formula  space group  functional  result
V2CoPd6  Fmmm  r²SCAN  partial DOS of V 3d states at E$_F$ per eV and V atom 1.18; partial DOS of Co 3d states at E$_F$ per eV and Co atom 0.91; partial DOS of Pd 4d states at E$_F$ per eV and Pd atom 0.33
HfAlB$_4$  Immm  r²SCAN  partial DOS of Hf 5d states at E$_F$ per eV and Hf atom 0.42; partial DOS of Al 3p states at E$_F$ per eV and Al atom 0.044; partial DOS of B 2p states at E$_F$ per eV and B atom 0.10
Y$_2$CoC$_4$  Ibam  r²SCAN  partial DOS of Y 4d states at E$_F$ per eV and Y atom 0.24; partial DOS of Co 3d states at E$_F$ per eV and Co atom 0.58; partial DOS of C 2p states at E$_F$ per eV and C atom 0.078
ZnGaAl  C2/m  r²SCAN  partial DOS of Zn 3d states at E$_F$ per eV and Zn atom 0.013; partial DOS of Ga 4s states at E$_F$ per eV and Ga atom 0.098; partial DOS of Ga 4p states at E$_F$ per eV and Ga atom 0.36; partial DOS of Al 3p states at E$_F$ per eV and Al atom 0.20
Pt$_2$Ge$_3$  P6$_3$/mmc  r²SCAN  partial DOS of Pt 5d states at E$_F$ per eV and Pt atom 0.23; partial DOS of Ge 4s states at E$_F$ per eV and Ge atom 0.085; partial DOS of Ge 4p states at E$_F$ per eV and Ge atom 0.28
Ti$_2$AuIn  Pmmn  r²SCAN  partial DOS of Ti 3d states at E$_F$ per eV and Ti atom 0.66; partial DOS of Au 5d states at E$_F$ per eV and Au atom 0.097; partial DOS of In 5s states at E$_F$ per eV and In atom 0.013; partial DOS of In 5p states at E$_F$ per eV and In atom 0.20
Y3RuN  Cmcm  r²SCAN  partial DOS of Y 4d states at E$_F$ per eV and Y atom 0.41; partial DOS of Ru 4d states at E$_F$ per eV and Ru atom 0.26; partial DOS of N 2p states at E$_F$ per eV and N atom 0.088
TiNb2Ge6  C222  r²SCAN  partial DOS of Ti 3d states at E$_F$ per eV and Ti atom 0.51; partial DOS of Nb 4d states at E$_F$ per eV and Nb atom 0.49; partial DOS of Ge 4s states at E$_F$ per eV and Ge atom 0.013; partial DOS of Ge 4p states at E$_F$ per eV and Ge atom 0.082
Pd6PtGe2  R-3m  r²SCAN  partial DOS of Pd 4d states at E$_F$ per eV and Pd atom 0.30; partial DOS of Pt 5d states at E$_F$ per eV and Pt atom 0.57; partial DOS of Ge 4s states at E$_F$ per eV and Ge atom 0.078; partial DOS of Ge 4p states at E$_F$ per eV and Ge atom 0.35
HfZrFeCo  F-43m  r²SCAN  partial DOS of Hf 5d states at E$_F$ per eV and Hf atom 0.34; partial DOS of Zr 4d states at E$_F$ per eV and Zr atom 0.42; partial DOS of Fe 3d states at E$_F$ per eV and Fe atom 0.35; partial DOS of Co 3d states at E$_F$ per eV and Co atom 0.23
Y$_2$NiSi  P2$_1$/m  r²SCAN  partial DOS of Y 4d states at E$_F$ per eV and Y atom 0.36; partial DOS of Ni 3d states at E$_F$ per eV and Ni atom 0.21; partial DOS of Si 3p states at E$_F$ per eV and Si atom 0.25
NiAsO$_2$  R-3m  r²SCAN+U  partial DOS of Ni 3d states at E$_F$ per eV and Ni atom 0.081; partial DOS of As 4s states at E$_F$ per eV and As atom 0.14; partial DOS of As 4p states at E$_F$ per eV and As atom 0.21; partial DOS of O 2p states at E$_F$ per eV and O atom 0.19
La11Ir4In9  Cmmm  r²SCAN  partial DOS of La 5d states at E$_F$ per eV and La atom 0.67; partial DOS of La 4f states at E$_F$ per eV and La atom 0.089; partial DOS of Ir 5d states at E$_F$ per eV and Ir atom 0.36; partial DOS of In 5s states at E$_F$ per eV and In atom 0.027; partial DOS of In 5p states at E$_F$ per eV and In atom 0.55
Sr$_2$Pt$_4$AuSn$_3$  P-4m2  r²SCAN  partial DOS of Sr 4d states at E$_F$ per eV and Sr atom 0.36; partial DOS of Pt 5d states at E$_F$ per eV and Pt atom 0.31; partial DOS of Au 5d states at E$_F$ per eV and Au atom 0.12; partial DOS of Sn 5s states at E$_F$ per eV and Sn atom 0.060; partial DOS of Sn 5p states at E$_F$ per eV and Sn atom 0.53
Co$_3$Ni$_2$  P4/mmm  r²SCAN  partial DOS of Co 3d states at E$_F$ per eV and Co atom 0.66; partial DOS of Ni 3d states at E$_F$ per eV and Ni atom 0.48
Hf$_2$Co$_2$PdAl$_5$  P4/mbm  r²SCAN  partial DOS of Hf 5d states at E$_F$ per eV and Hf atom 0.47; partial DOS of Co 3d states at E$_F$ per eV and Co atom 0.42; partial DOS of Pd 4d states at E$_F$ per eV and Pd atom 0.25; partial DOS of Al 3p states at E$_F$ per eV and Al atom 0.21
La2RhSn2  C2/m  r²SCAN  partial DOS of La 5d states at E$_F$ per eV and La atom 0.40; partial DOS of La 4f states at E$_F$ per eV and La atom 0.065; partial DOS of Rh 4d states at E$_F$ per eV and Rh atom 0.35; partial DOS of Sn 5s states at E$_F$ per eV and Sn atom 0.018; partial DOS of Sn 5p states at E$_F$ per eV and Sn atom 0.38
Ca$_2$LaGa$_6$  P6/mmm  r²SCAN  partial DOS of Ca 3d states at E$_F$ per eV and Ca atom 0.31; partial DOS of La 5d states at E$_F$ per eV and La atom 0.76; partial DOS of La 4f states at E$_F$ per eV and La atom 0.049; partial DOS of Ga 4s states at E$_F$ per eV and Ga atom 0.006; partial DOS of Ga 4p states at E$_F$ per eV and Ga atom 0.27
La$_3$MgAg$_4$  P4/mmm  r²SCAN  partial DOS of La 5d states at E$_F$ per eV and La atom 1.53; partial DOS of La 4f states at E$_F$ per eV and La atom 0.16; partial DOS of Ag 4d states at E$_F$ per eV and Ag atom 0.068
SrMg2Cu  Cmcm  r²SCAN  partial DOS of Sr 4d states at E$_F$ per eV and Sr atom 0.83; partial DOS of Cu 3d states at E$_F$ per eV and Cu atom 0.053
La6SbAs2Se3  C2/m  r²SCAN+rVV10  partial DOS of La 5d states at E$_F$ per eV and La atom 0.59; partial DOS of La 4f states at E$_F$ per eV and La atom 0.11; partial DOS of Sb 5s states at E$_F$ per eV and Sb atom 0.002; partial DOS of Sb 5p states at E$_F$ per eV and Sb atom 0.098; partial DOS of As 4s states at E$_F$ per eV and As atom 0.001; partial DOS of As 4p states at E$_F$ per eV and As atom 0.063
CeRuIn2  Cmcm  r²SCAN  partial DOS of Ce 5d states at E$_F$ per eV and Ce atom 0.36; partial DOS of Ce 4f states at E$_F$ per eV and Ce atom 1.09; partial DOS of Ru 4d states at E$_F$ per eV and Ru atom 0.18; partial DOS of In 5s states at E$_F$ per eV and In atom 0.048; partial DOS of In 5p states at E$_F$ per eV and In atom 0.17
hexagonal ErFe4B  No. 191  r²SCAN  partial DOS of Er 5d states at E$_F$ per eV and Er atom 0.26; partial DOS of Fe 3d states at E$_F$ per eV and Fe atom 0.36; partial DOS of B 2p states at E$_F$ per eV and B atom 0.20
Y$_3$CoGa$_3$Sn$_2$  P-62m  r²SCAN  partial DOS of Y 4d states at E$_F$ per eV and Y atom 0.47; partial DOS of Co 3d states at E$_F$ per eV and Co atom 0.56; partial DOS of Ga 4s states at E$_F$ per eV and Ga atom 0.050; partial DOS of Ga 4p states at E$_F$ per eV and Ga atom 0.13; partial DOS of Sn 5s states at E$_F$ per eV and Sn atom 0.015; partial DOS of Sn 5p states at E$_F$ per eV and Sn atom 0.17